When CdMg₄ZnO₆ [P1] is calculated with MACE-MPA-0 (machine-learned potential), the ΔEf is -2.29 eV/atom.